First-principles data

compound; symmetry; case; functional; remark; result
rhombohedral lithium lanthanum iron oxide LiLa₂FeO₆; R3̄; Y-for-La substitution (Y_La), 1 in 8; HSE06; not the ground state; "a 5.445 Å; c lattice constant 13.00 Å; average distance from the dopant site to its 9 nearest neighbors 2.560 Å; atomic volume change ΔΩ/Ω_0 -0.493 %"
rhombohedral Ag-Cu compound Ag₃Cu₂; R3̄m; Mg-for-Ag substitution (Mg_Ag) (next to 12 Ag), 1 in 21; r2SCAN; -; ΔE_sub -0.4 eV
MoO3-II; P21/m; Bi substituting for Mo, 25% Bi; PBEsol+SOC; -; "net spin magnetization integrated over the cell 1 μB; max. abs. orbital moment on a single atom 0.007 μB"
orthorhombic scandium platinum germanide Sc₄Pt₃Ge; Pmm2; -; PBEsol; -; computed E_g 0.0 eV
(100)-oriented monoclinic Nb-Au compound Nb₄Au surface; C2/m; 20.2 Å film; r2SCAN; -; electron work function 3.5 eV
Sn4CdHg3Se8; R3m; -; HSE06+D3; -; computed E_g 0.9 eV
orthorhombic rubidium potassium gold antimonide RbKAuSb; Ama2; -; LDA; -; "computed widest DOS gap near the Fermi level E_F 0.936 eV; computed E_gap (HOMO-LUMO) 0.936 eV"
trigonal sodium lithium zinc oxide NaLiZnO₂; P3m1; -; PBEsol; -; V/N 11 Å³/atom